First-principles data

MgCdZnSe3 (space group No. 156) / r2SCAN / reciprocal of the direction-averaged inverse hole effective mass: 0.381 m0